Formula, Space group, System, Method, Remark, Result
ZrTiN(100) surface, "Pmn21, #31", d_slab = 6.3 Å, LDA, doubtful: it includes the strain energy of another functional's geometry, surface energy 2.8 J/m²
alpha-Sr2VO4, "I4/mmm, #139", "La replacing Sr, 1/10 substitution", HSEsol, -, net spin moment of the cell 6 μB; largest spin moment on one atom 1.405 μB